anatase titanium dioxide; HSE06; minimum direct CB1–CB2 splitting near the CBM (HSE06, up to 5 eV): 0.64 eV